An isolated sheet of ordered Hf0.5Zr0.5S1.25Se0.75 was studied in DFT-HSE06, where its theoretical band gap equals 1.3 eV.